Computed values

## exchange reaction InH2(CH3)(g) + SiH4(g) → InH3(g) + SiH3CH3(g)
ωB97X-D3(BJ) results
In-C distance (reacting bond in the first reactant): 2.14 Å
In-C Mayer bond order (reacting bond in the first reactant): 1.02
Hirshfeld charge on the In in the first reactant: 0.50 e
Si-H distance (reacting bond in the second reactant): 1.48 Å
Si-H Mayer bond order (reacting bond in the second reactant): 0.96
Hirshfeld charge on the Si in the second reactant: 0.29 e